Computed values

crystal, method, remark, result
TiH2(101) deposited on RbDyS2(0001), r2SCAN+rVV10, this method failed a lab check: work of separation, work of interfacial separation 0.28 J/m²
crystalline MoNbN2 on amorphous Al2O3 with 4.5 O/nm² between them, r²SCAN, a learned potential made the glass; this method failed its lab check, effective work function (EWF) 5.553 eV
P213 CoSi(111) on R-3m LiRhO2(0001), r2SCAN+rVV10, -, minimum distance across the interface d_min 1.77 Å; interface dipole 3.48 eV
Al on AlGaSb2(001), r²SCAN, -, energy per unit interface area 0.86 J/m²
MgAl2O4(100) deposited on Ir(100), r2SCAN+rVV10, an idealized interface; this method failed its lab check, relaxed-ion inverse interface capacitance -1.2 m²/F; EOT increase with ions allowed to relax -0.4 Å
RbMnF3(111)/Cu2CdSiS4(110) heterojunction, r2SCAN+rVV10 with HSE06 band edges, -, hole barrier from RbMnF3 into Cu2CdSiS4 -1.64 eV; electron barrier from Cu2CdSiS4 into RbMnF3 1.49 eV
Pnma YF3(101) on I4/mcm TlInSe2(100), r2SCAN+rVV10 with HSE06 band edges, -, hole barrier from YF3 into TlInSe2 -5.66 eV
CoAl(110) on CaP(10-10), r2SCAN+rVV10 with HSE06 band edges, this method failed a lab check: a barrier's change between two metals on one substrate, Schottky barrier to the conduction band 0.33 eV; Schottky barrier to the valence band 0.70 eV